| formula | space group | case | method | remark | E$_{rel}$ (reference: P21/m ordering, 50% unlike pairs) [meV/atom] |
|---|---|---|---|---|---|
| HfTiSe$_{4}$ | P2$_{1}$/m | P21/m order with 25% unlike pairs | PBEsol | doubtful: it includes the strain energy of another functional's geometry | -5.354 |